DFT results

We ran DFT (r2SCAN) on Sc at the Σ17 (410)[001] symmetric tilt grain boundary in fcc Cu (substituting for Cu 2.7 Å from the boundary plane, one solute atom per 0.79 nm²) (remark: this method missed its lab check) and found that its segregation energy relative to a substitutional site in bulk Cu (negative = favorable segregation) is -0.26 eV.